Task: estimate the r²SCAN result for the (01-15) surface of rhombohedral Li2CuZn2 [R-3m].
Answer: work function Φ 3.91 eV

Q: What does r²SCAN give for the (10-12) surface of hexagonal SrAcAl [P6_3/mmc]?
A: The work function Φ is 2.86 eV.

Q: What does r²SCAN give for the (1 3 0) surface of orthorhombic FeCoB [Fmmm]?
A: The work function Φ is 4.81 eV.

Q: What does LDA give for the (10-11) surface of hexagonal SrLaNi8B2 [P6/mmm] (spin polarisation off)?
A: The work function Φ is 3.64 eV.

Q: What does PBEsol give for the (11-20) surface of Ta3AsTe3 [P63/m]?
A: The work function Φ is 4.61 eV.

Q: What does r²SCAN give for the (1 3 1) surface of monoclinic Sr5YO6 [C2/m]?
A: The work function Φ is 3.12 eV.

Q: What does r²SCAN give for the (0 1 2) surface of orthorhombic HfCrSi [Pnma]?
A: The work function Φ is 4.05 eV.

Q: What does r²SCAN give for the (0 0 1) surface of triclinic Co13Ni2 [P-1]?
A: The work function Φ is 4.91 eV.

Q: What does r²SCAN give for the (0 2 1) surface of orthorhombic Th2Al3Si4 [Cmce]?
A: The work function Φ is 4.46 eV.

Task: estimate the r²SCAN result for the (10-10) surface of hexagonal Cu3Ga [P6_3/mmc].
Answer: work function Φ 4.60 eV

Q: What does r²SCAN give for the (20-21) surface of hexagonal LaRu3B2 [P6/mmm]?
A: The work function Φ is 3.39 eV.

Q: What does r²SCAN give for the (1 3 1) surface of monoclinic Y6GaSe5 [C2/m]?
A: The work function Φ is 2.77 eV.

Q: What does r²SCAN give for the (0 1 2) surface of monoclinic Sc2PdGe [P2_1/m]?
A: The work function Φ is 4.14 eV.

Q: What does r²SCAN+rVV10 give for the (10-12) surface of trigonal CaY2Te3 [P-3m1]?
A: The work function Φ is 2.80 eV.

Q: What does r²SCAN give for the (111) surface of Th2C [Fd-3m]?
A: The work function Φ is 3.51 eV.

Q: What does r²SCAN+rVV10 give for the (310) surface of Y5InTe4 [I4/m]?
A: The work function Φ is 3.33 eV.